| crystal | space group | case | theory | remark | result |
|---|---|---|---|---|---|
| bare beta-Ga₂O₃(010) | - | ligand transfer O* + CCl4 → O-CCl3* + Cl*, which hands Cl to a top Ga atom (originally bonded to 3 O), 1.37 nm² surface cell | rev-vdW-DF2//r2SCAN+rVV10 | not checked against measurements; the surface is metastable, as it has a lower form | adsorption energy before reaction (negative if bound) -0.71 eV; reaction energy (from the separated reactants to the product) -2.71 eV |
| hcp Re | P63/mmc | averaged over orientations, single crystal with fully diffuse surfaces | RPBE + a Boltzmann size-effect model | not checked against measurements; the lattice has imaginary phonons at 295 K in one or more functionals | square-wire resistivity at 295 K (5 nm wide) 28.2 μΩ cm; square-wire resistivity at 295 K (10 nm wide) 21.5 μΩ cm; square-wire resistivity at 295 K (20 nm wide) 18.1 μΩ cm; square-wire resistivity at 295 K (50 nm wide) 16.2 μΩ cm |
| InP (F-43m) with Ge replacing 3.7% of the P atoms (7.3×10²⁰ cm⁻³) | - | ordered doping with neutral centers, lattice parameters constrained to undoped r2SCAN+rVV10 values, excluding spin-orbit coupling | LAK on r2SCAN geometries | not checked against measurements; its carriers are neither clearly free nor bound; the valence band edge is ill-defined | calculated mean energy of the majority-spin impurity band in the gap (above the valence band edge) 0.08 eV; calculated bottom of the majority-spin impurity band in the gap (above the valence band edge) -0.04 eV; calculated top of the majority-spin impurity band in the gap (above the valence band edge) 0.26 eV; filling of the majority-spin impurity band in the gap 70 %; share on Ge of the majority-spin impurity band in the gap 18 %; share on Ge's neighbors of the majority-spin impurity band in the gap 18 % |
| low-density amorphous InGaZnO₄ (4.75 g/cm³) | - | O atom (neighbours Ga at 1.86 Å (which has 4 O), Ga at 1.92 Å (4 O), In at 2.10 Å (5 O); 2.63 Å from the defect) at an O vacancy holding one H (charge +1; as H on metal; the missing O was bonded to 1 In, 2 Ga and 1 Zn; nearest metals Ga at 1.9 Å, Ga at 2.2 Å, In at 2.3 Å, Zn at 2.5 Å and Ga at 3.0 Å) | r2SCAN | not checked against measurements; a learned potential made the glass; without the cell's charged background, about 0.2 eV higher per unit of positive charge; with the core hole its sign may differ | initial-state O 1s binding-energy shift (relative to its element's mean in the defect-free film) 0.44 eV; initial-state O 1s binding-energy shift (relative to the same atom without the defect) 0.56 eV |
| oxygen vacancy in amorphous indium–gallium oxide (In:Ga atomic ratio 2:1) | - | Fermi energy at EC, chemical potential set by ½O₂ | DD-PBE0 | a learned potential made the glass; not checked against measurements; some of its traps are shallow in r2SCAN, and may ionise in a larger cell | standard deviation over sites of the formation energy (charge 0) 0.46 eV |
| substitutional vanadium (V_Mo) in free-standing ML 2H-MoS₂ at 4% tensile biaxial strain | - | - | r2SCAN+rVV10 | a lower bound, as the guest's own compounds aren't counted; not checked against measurements | formation energy when neutral (Mo-rich, with V from bcc V) -0.04 eV; formation energy when neutral (S-rich, with V from bcc V) -2.67 eV |
| Ru(CO)₂ on Al-terminated RuAl(100) | - | - | rev-vdW-DF2 | - | shortest bond from adsorbate Ru to surface Al 2.53 Å; shortest bond from adsorbate Ru to surface Ru 2.98 Å; Ru-C bond length within the adsorbate 1.90 Å; C-O bond length within the adsorbate 1.17 Å |
| Zn-O bond cleavage in Zn(OH)(H₂O)₂-OGa(OH)₂(H₂O) (a cluster model for In, Ga, Zn or Sn oxides such as IGZO or ITO) by HF₂⁻ in aqueous solution | - | with 3 extra explicit water molecules and 1 M etchant, route where the new group first attaches to the metal | ωB97M-V/C-PCM//B3LYP-D4 | this method missed its lab check; includes the metal's uptake of water; the metal may hold too few waters; forms with a further bridge, which can be much lower, were left out | Gibbs energy of the reactant complex relative to the separated reactants (25 °C) -10.9 kJ/mol; Gibbs energy of the first transition state relative to the separated reactants (Zn-F forms, 25 °C) -0.2 kJ/mol; Gibbs energy of the first intermediate relative to the separated reactants (with the bond whole and a new group other than water on the metal, 25 °C) -28.6 kJ/mol; Gibbs energy of the second transition state relative to the separated reactants (Zn-F forms, 25 °C) -12.8 kJ/mol; Gibbs energy of the second intermediate relative to the separated reactants (with the bond whole and a new group other than water on the metal, 25 °C) -32.6 kJ/mol; Gibbs energy of the third transition state relative to the separated reactants (Zn-O breaks, 25 °C) -15.8 kJ/mol |
| [Hf(C₂H₅O₇P₂)(OH)(H₂O)₃]⁰(aq) | - | pentagonal bipyramidal, singlet, ligand bound by 3 phosphoryl O, protonated at alcohol O and phosphoryl O; ligand, in any protonation state: 1-hydroxyethane-1,1-diphosphonate | B3LYP-D4/C-PCM with 12 explicit outer waters | - | mean bond length from Hf to the ligand's phosphoryl O 2.179 Å; mean bond length from Hf to hydroxide 2.038 Å; mean bond length from Hf to water 2.218 Å; number of hydrogen bonds donated to the outer waters 6; number of hydrogen bonds accepted from the outer waters 7 |
| amorphous indium gallium zinc oxide with an atomic ratio of In:Ga:Zn = 2:1:2 | - | O atom (bonded to 2 In and 2 Zn; 2.85 Å from the defect) at an O vacancy holding two H (charge +2; as one H on metal and a hydroxyl; the missing O was bonded to 3 In and 1 Ga; nearest metals Ga at 1.8 Å, In at 2.3 Å, In at 2.5 Å, In at 2.5 Å and Ga at 3.6 Å) | HSE06 on r2SCAN geometries | such values missed their lab check; a learned potential made the glass; the sign means little, as η is near 1 | quadrupole coupling C_Q of ¹⁷O 1.22 MHz |
| gaseous MnCl(CO)4⁺ | - | cation of: tetracarbonylchloromanganese | ωB97M-V//ωB97X-D3(BJ) | - | ground-state spin multiplicity 6 |
| orthorhombic GeNi₂P | Pbcm | r2SCAN-relaxed structure, c < b < a | r2SCAN + spin-orbit coupling | - | ballistic conductance per area (across the (001) plane) 0.793 ×10¹⁵ S/m²; ballistic conductance per area (across the (100) plane) 0.633 ×10¹⁵ S/m²; ballistic conductance per area (across the (010) plane) 0.777 ×10¹⁵ S/m²; ballistic conductance per area (across the (110) plane) 0.726 ×10¹⁵ S/m²; ballistic conductance per area (across the (101) plane) 0.711 ×10¹⁵ S/m²; ballistic conductance per area (across the (011) plane) 0.729 ×10¹⁵ S/m² |